Computed values

Formula	System	Method	Remark	Result
amorphous Ga-Zn mixed oxide with a molar Ga-to-Zn ratio of 1:1	O atom (bonded to 4 Zn; 2.55 Å from the defect) at an O vacancy holding one H (charge -1; as H on metal; the missing O was bonded to 2 Ga and 2 Zn; nearest metals Ga at 1.1 Å, Ga at 1.7 Å, Zn at 2.3 Å, Zn at 2.4 Å and Zn at 3.5 Å)	r²SCAN	such values missed their lab check; a learned potential made the glass; metals trap two of the electrons	¹⁷O quadrupole coupling C_Q (eQV_zz/h) -3.32 MHz; quadrupole asymmetry parameter η 0.57
tetragonal STO	Tc substitutional on Ti, total magnetic moment 1 μB for q = +2 and 2 μB for q = +1	HISS	depends on the cell's size; may include a distortion of the host itself; such values missed their lab check	Franck–Condon shift d_FC in charge state +2, from the geometry of charge state +1 1.01 eV; mean number of phonons emitted (Huang–Rhys factor) on relaxing in charge state +2 from the charge +1 geometry 18; effective vibrational energy ħΩ of the charge +2 state along the +2/+1 configuration coordinate 47 meV; Franck–Condon shift d_FC in charge state +1, from the geometry of charge state +2 1.05 eV; mean number of phonons emitted (Huang–Rhys factor) on relaxing in charge state +1 from the charge +2 geometry 19; effective vibrational energy ħΩ of the charge +1 state along the +2/+1 configuration coordinate 47 meV
amorphous SnO2	one triplet O2 molecule, at one cell's lowest site, centred 2.3 Å from the nearest atom of the undisturbed glass, closest contact O to O 2.39 Å	r²SCAN on r²SCAN+rVV10 geometries	not checked against measurements; a learned potential made the glass; the search can miss sites where the gas takes an electron or reacts	solution energy (relative to the free gas, negative if bound) 1.00 eV
tetragonal (P42/nmc) ZrO2 with Al on 6.25% of the cation sites and compensating vacancies on 1.56% of the O sites, with the dopants filling adjacent cation planes in turn, normal to the polar phase's c axis	stress-free, Zr30Al2O63 cell	LDA	the same calculation in r2SCAN+rVV10 missed its lab check	direction-averaged clamped-strain static permittivity 36.2; smallest principal component of the clamped static dielectric tensor 21.8; intermediate principal static dielectric constant (strain-clamped) 41.5; largest principal static relative permittivity ε^S 45.4
SiC (polytype 4H, P63mc) with 7.6×10²⁰ cm⁻³ of Mn impurities at 1.56% occupancy of the Si sublattice	neutral dopant in a periodic supercell, quasi-cubic site with 4 C neighbors, undoped r2SCAN lattice parameters, 3m site symmetry, without SOC	LAK on r²SCAN geometries	not checked against measurements; another form is close in energy, and other methods may prefer it; the conduction band edge is ill-defined	shift upon doping of the lowest component of the split minority-spin CBM -0.174 eV; weight of the conduction band minimum (CBM) state in its lowest split level, minority spin 47 %; change in energy with doping of the next-to-lowest level split from the bottom of the conduction band, for minority spin 0.100 eV; minority-spin spectral weight of the second-lowest CBM sublevel 29 %; shift on doping of the third-lowest level of the split conduction band edge (minority spin) 0.425 eV; spectral weight of level 3 (third-lowest in energy) of the split conduction band edge, minority spin 8 %
In-Ga-Zn oxide (amorphous, 1:1:4 metal atomic ratio)	H atom (neighbours Zn at 1.64 Å (which has 2 O), Zn at 1.71 Å (4 O); nearest O at 2.57 and 2.82 Å) at an O vacancy with one H 2.9 Å away (charge -1; as H on metal; the missing O was bonded to 4 Zn; the metals nearest to the vacant site are Zn at 1.1 Å, Zn at 1.6 Å, Zn at 2.2 Å, Zn at 3.2 Å and Zn at 3.3 Å)	r²SCAN	such values missed their lab check, which had only other elements; a learned potential made the glass; metals trap two of the electrons, and in HSE06 such forms are almost never as stable as charge +1; includes a lasting rearrangement of the glass	²H quadrupole coupling constant C_Q 0.066 MHz; quadrupole asymmetry parameter η 0.39
interstitial H near the interface of nitrided SiO2 on Si(110)	0.5 Å into the amorphous SiO2 from interface 1, bonded to 1 N at charge +1, bonded to 1 Si at charge -1	HISS	one site in one model; a metastable level in HSE06; the H stays a proton, with its electrons on the stack's own atoms; the same calculation in HSE06 missed its lab check	thermodynamic charge-state transition energy (0/-1) from the top of the silicon valence band 1.28 eV
substitutional Pd on one Sc site 4.8 Å below the Sc-terminated ScSi(010) surface	axes c < a < b	rev-vdW-DF2	this method missed its lab check on pure metals	E_f(Pd_Sc) with respect to solid Pd and Sc 1.50 eV